We ran GGA-PBEsol on Al4HfZrC5 in R3m (-2% biaxial strain in the (0001) plane) and found that its mean atomic volume is 11.4 Å³ per atom.